DFT results

compound	space group	functional	remark	B/G	longitudinal wave velocity [km/s]	S-wave velocity V$_S$ [km/s]	Debye-averaged speed of sound [km/s]	Debye temperature (Θ$_D$) [K]	minimum lattice thermal conductivity [W/(m K)]
CaY$_3$Cu$_4$	R$\bar{3}$m	DFT-r2SCAN	metallic, and in good metals electrons carry most of the heat	2.02	4.43	2.42	2.70	291	0.68
Ag2CdGeTe3Se	Cm	r²SCAN+rVV10	-	3.35	3.24	1.50	1.68	161	0.36
SrAu$_2$SnS$_4$	I222	r²SCAN+rVV10	-	3.86	2.71	1.19	1.34	137	0.33
CuTa$_4$S$_8$	F$\bar{4}$3m	DFT-r2SCAN	metallic, and in good metals electrons carry most of the heat	2.36	4.59	2.39	2.67	299	0.74